Simulation summary

At the PBEsol0 level, Co substituting for Se in β-InSe (space group P63/mmc) (25% Co) shows a calculated ε(lowest unoccupied) − ε(highest occupied) of 0.000 eV.

According to DFT-LDA, a neutral vacancy on the W sublattice in WMoIrRh (space group Pmmm, no. 47) (periodic cell with 32 atoms) has an electronic DOS in a window of about ±0.4 eV centered on the Fermi energy of 0.723 states/eV per atom.

At the PBEsol+DMFT level, ZrFe$_{4}$Ge$_{2}$ (space group P4$_{2}$/mnm, no. 136) shows a largest lasting magnetic moment of any d shell in the paramagnetic regime of 0.749 μ_B, a maximum instantaneous local moment of a d shell of 1.906 μ_B and a quasiparticle mass renormalisation of 2.022.

At the GGA-PBEsol level, InGa$_{2}$Al$_{2}$Sb$_{5}$ (space group Cm, no. 8) shows a lowest zone-center optical phonon frequency (negative if imaginary) of 39.77 1/cm.

According to HSE06 hybrid DFT, Zn substituting for B in AgBGeO$_{4}$ (space group I-4, no. 82) (1-in-4 replacement) has a calculated maximum bandgap in the neighbourhood of the Fermi energy of 2.701 eV, a calculated ε(lowest unoccupied) − ε(highest occupied) of 0.000 eV, a total spin moment per cell of 1 μ_B and a maximum local spin moment of 0.127 μ_B.

At the PET-MAD-S 1.6 (machine-learned potential) level, Y$_{5}$PdTe$_{4}$ (space group I4/m, no. 87) shows a mean atomic volume of 29.2 A^3/atom.

At the PBEsol0 level, RbCO$_{2}$ (space group Pbam, no. 55) shows a calculated maximum bandgap in the neighbourhood of the Fermi energy of 5.490 eV and a calculated ε(lowest unoccupied) − ε(highest occupied) of 5.490 eV.

At the r2SCAN meta-GGA level, Li substituting for Si in Ir$_{2}$Si (space group Pnma, no. 62) (1-in-8 replacement) shows a substitutional energy of 1.20 eV.

At the MS0 level, Rb$_{2}$TiBr$_{4}$I$_{2}$ (space group C2/m, no. 12) (remark: doubtful: it includes the strain energy of another functional's geometry) shows a ΔH$_{f}$ of -1.57 eV atom⁻¹.

According to r2SCAN meta-GGA, a neutral O interstitial in BaNi2Cu3 (space group Cmcm) (24-atom cell, from the pure elements) has a formation energy of -2.84 eV.

According to r2SCAN+rVV10, Zn substituting for Pt (site 2 of 4) in Zr$_{2}$NbPt$_{9}$ (space group P4/mmm, no. 123) (1-in-18 replacement) has a substitutional energy of 1.78 eV.

At the HSE06 hybrid DFT level, the Pb$_{3}$SnS$_{4}$ (0 1 0) surface (space group P2$_{1}$/m, no. 11) (thickness t = 10.3 Å) shows a calculated VBM–CBM gap of 1.41 eV.